First-principles data

## Ac₄Mn₃PdO₁₂ (R-3, no. 148)
r2SCAN+U results
ΔHf: -2.82 eV per atom

## GaZrO4 (P21/c)
r2SCAN results
ΔHf: -2.58 eV per atom

## Sc2BC2F (Pnma), (100) surface
r2SCAN results
E_surf: 1.42 J/m^2

## Cu₂RuS₃ (C2/m, no. 12)
r2SCAN+rVV10 results
net magnetic moment μ: 0.00 μ_B/atom

## CsTl₂Fe₃O₆ (P321, no. 150)
r2SCAN+rVV10 results
K0: 65 GPa

## Mn₂Rh₂S₅ (Pca2₁, no. 29)
r2SCAN+rVV10 results
average volume per atom: 17.6 A^3/atom

## K₁₃Cu₁₅Te₁₄ (P1, no. 1)
HSE06+D3 results
average volume per atom: 26.2 A^3/atom

## NbV₂Mn₆ (Fmmm, no. 69)
r2SCAN results
crystallographic density Dx: 6.64 g/cm³
E_hull (compound itself excluded from the hull): 38 meV/atom
cohesive energy (E_coh): 3.99 eV per atom
density of states at the Fermi level: 0.49 per eV per atom

## SnTcO₄ (I4₁md, no. 109), (100)-oriented surface
r2SCAN results
E_vac − EF: 5.88 eV

## CaNi₂Si₂ (I4/mmm, no. 139), (102)-oriented surface, spin-paired calculation
r2SCAN results
E_vac − EF: 3.48 eV

## ZnGaSnSb₃ (C222₁, no. 20)
r2SCAN+rVV10 results
average volume per atom: 30.2 A^3/atom

## InReS3 (P-31m)
r2SCAN+rVV10 results
average volume per atom: 20.4 A^3/atom

## V₂MoO₅ (Cc, no. 9)
r2SCAN+U results
net magnetic moment μ: 0.12 μ_B/atom

## Al₂SiN₃ (Pnnm, no. 58)
r2SCAN results
ΔHf: -1.30 eV per atom

## Sr₂AlS₃ (P2₁, no. 4)
r2SCAN results
computed E_gap: 1.60 eV

## SmCrCoSi₂ (P4/nmm, no. 129), (001)-oriented surface
r2SCAN results
E_surf: 1.73 J/m^2

## SrCa₃Fe₄Sn₁₂ (Pm-3n, no. 223)
r2SCAN results
net magnetic moment μ: 0.00 μ_B/atom

## Cu₂Au₂O₅ (I4₁/a, no. 88)
r2SCAN+U results
maximum local moment m_max: 0.64 Bohr magnetons
magnetisation μ0M: 0.22 T
energy gain of the FM state over the most stable alternative spin configuration: 2.5 meV per magnetic atom

## vanadium dioxide (VO₂) (C2/c, no. 15)
r2SCAN+U results
shear modulus G: 58 GPa
Young's modulus of elasticity: 147 GPa

## VCrAl (P-3m1)
r2SCAN results
maximum local moment m_max: 2.78 Bohr magnetons
magnetisation μ0M: 0.25 T
abs(P(EF)): 62 %

## V7Mn8Si (R-3m)
r2SCAN results
maximum local moment m_max: 2.89 Bohr magnetons
magnetisation μ0M: 0.30 T
abs(P(EF)): 16 %

## silicon monotelluride (SiTe) (Cmc2₁, no. 36)
HSE06 results
computed E_gap: 0.99 eV
measured: SiTe (amorphous): optical gap = 1.24 eV (mobility edge to mobility edge transition, pump-probe reflectivity)

## CaRuSb₂Te₆ (Pm, no. 6)
r2SCAN results
average volume per atom: 31.5 A^3/atom

## Ni₃Mo₂N₄ (P-31m, no. 162)
r2SCAN results
average volume per atom: 9.8 A^3/atom